Computed values

Task: estimate the r²SCAN result for a neutral vacancy on the indium sublattice (V(In)) in Pd-Mn-In compound Pd₂MnIn (space group Fm-3m) (In-rich).
Answer: formation energy E_f 2.4 eV

Task: estimate the r²SCAN result for a neutral vacancy on the manganese sublattice (V(Mn)) in Mn-Al compound Mn₂Al₃ (space group P4₁32) (Mn-rich).
Answer: formation energy E_f 0.9 eV

Task: estimate the r2SCAN+rVV10 result for a neutral vacancy on the barium sublattice (V(Ba)) in barium palladium sulfide (BaPdS₂) (space group Cmcm) (Ba-rich).
Answer: formation energy E_f 6.6 eV

Q: What does r²SCAN give for a neutral Ca vacancy in Ca3Zn3Te2O12 (space group Ia-3d) (Ca-rich)?
A: The formation energy E_f is 10.9 eV.

Q: What does r2SCAN+U give for a neutral vacancy on the phosphorus sublattice (V(P)) in AlMoO(PO₄)₂ (space group P4/ncc) (P-rich)?
A: The formation energy E_f is 10.9 eV.

Q: What does r²SCAN give for a neutral Y vacancy in Sm2ErYP4 (space group P2/m) (Y-rich)?
A: The formation energy E_f is 7.7 eV.

Q: What does r2SCAN+rVV10 give for a neutral vacancy on the bismuth sublattice (V(Bi)) in cadmium aluminum bismuth telluride (CdAlBiTe) (space group R3m) (Bi-rich) (remark: ends as Cd on Bi's site beside a vacancy of Cd)?
A: The formation energy E_f is 2.6 eV.

Q: What does r²SCAN give for a neutral vacancy on the barium sublattice (V(Ba)) in barium lanthanum zinc sulfide (BaLa₂ZnS₅) (space group I4/mcm) (Ba-rich)?
A: The formation energy E_f is 7.5 eV.

Task: estimate the r2SCAN+U result for a neutral vacancy on the chromium sublattice (V(Cr)) in barium chromium oxide (Ba₂CrO₄) (space group Pnma) (Cr-rich).
Answer: formation energy E_f 6.5 eV

Task: estimate the r²SCAN result for a neutral V vacancy in VRhAs (space group Pnma) (V-rich).
Answer: formation energy E_f 1.2 eV

Task: estimate the r²SCAN result for a neutral vacancy on the gallium sublattice (V(Ga)) in gallium aluminum nitride (GaAl₃N₄) (space group Cm) (Ga-rich).
Answer: formation energy E_f 7.5 eV

Q: What does r²SCAN give for a neutral vacancy on the phosphorus sublattice (V(P)) in sodium tungsten phosphide (Na₆WP₄) (space group P6₃mc) (site 6c at 0.19 0.81 0.61, P-rich)?
A: The formation energy E_f is 3.0 eV.

Q: What does r²SCAN give for a neutral vacancy on the palladium sublattice (V(Pd)) in Y-Pd-Ga compound YPd₂Ga (space group Pnma) (Pd-rich)?
A: The formation energy E_f is 1.9 eV.

Task: estimate the r²SCAN result for a neutral vacancy on the oxygen sublattice (V(O)) in Cu₅SnO₄(BO₃)₂ (space group P2₁/c) (site 4e at 0.09 0.11 0.41, O-rich).
Answer: formation energy E_f 3.1 eV

Q: What does r²SCAN give for a neutral vacancy on the lithium sublattice (V(Li)) in LiPr₂(CN₂)₂F₃ (space group C2/c) (Li-rich)?
A: The formation energy E_f is 4.2 eV.

Task: estimate the r2SCAN+rVV10 result for a neutral vacancy on the oxygen sublattice (V(O)) in zirconium molybdenum oxide (ZrMo₂O₈) (space group C2/m) (site 4i at 0.39 0 0.63, O-rich).
Answer: formation energy E_f 4.5 eV

Q: What does r2SCAN+rVV10 give for a neutral vacancy on the molybdenum sublattice (V(Mo)) in 2H-MoSe₂ (space group P6₃/mmc) (Mo-rich)?
A: The formation energy E_f is 6.0 eV.

Task: estimate the r²SCAN result for a neutral Sc vacancy in Ba5ScTi4O15 (space group Cm) (Sc-rich).
Answer: formation energy E_f 11.3 eV

Task: estimate the r²SCAN result for a neutral Ca vacancy in CaPdF4 (space group I4/mcm) (Ca-rich).
Answer: formation energy E_f 10.2 eV

Task: estimate the r²SCAN result for a neutral vacancy on the yttrium sublattice (V(Y)) in LaYCu₂O₂Te₂ (space group P4mm) (Y-rich).
Answer: formation energy E_f 6.2 eV

Q: What does r²SCAN give for a neutral vacancy on the iridium sublattice (V(Ir)) in lutetium iridium oxide (Lu₆IrO₁₂) (space group R-3) (Ir-rich)?
A: The formation energy E_f is 9.1 eV.

Task: estimate the r²SCAN result for a neutral vacancy on the zinc sublattice (V(Zn)) in paradamite (Zn₂(AsO₄)(OH)) (site 2i at 0.39 0.75 1.0, Zn-rich).
Answer: formation energy E_f 6.4 eV

Task: estimate the r²SCAN result for a neutral vacancy on the germanium sublattice (V(Ge)) in ZnGeAs₂ (space group P-4m2) (Ge-rich) (remark: ends as As on Ge's site beside a vacancy of As).
Answer: formation energy E_f 1.8 eV

Task: estimate the r²SCAN result for a neutral vacancy on the nickel sublattice (V(Ni)) in calcium nickel germanide (CaNi₂Ge₂) (space group I4/mmm) (Ni-rich).
Answer: formation energy E_f 0.9 eV

Q: What does r²SCAN give for a neutral vacancy on the strontium sublattice (V(Sr)) in antiferrodistortive SrTiO₃ (Sr-rich)?
A: The formation energy E_f is 9.4 eV.

Q: What does r²SCAN give for a neutral vacancy on the germanium sublattice (V(Ge)) in hafnium germanide (Hf₅Ge₃) (space group P6₃/mcm) (Ge-rich)?
A: The formation energy E_f is 4.0 eV.

Task: estimate the r²SCAN result for a neutral vacancy on the strontium sublattice (V(Sr)) in Sr-Mg-Au compound SrMg₂Au (space group Cmcm) (Sr-rich).
Answer: formation energy E_f 2.3 eV